| compound | space group | theory | result |
|---|---|---|---|
| hexagonal Mg$_{6}$CdIn | P$\bar{6}$m2 | DFT-r2SCAN | ε$_{1}$ at 633 nm -32; imaginary part of the relative permittivity at 633 nm 20 |
| SrMgCu2Si2 | P-3m1 | DFT-r2SCAN | DOS at the Fermi level 0.39 per eV per atom |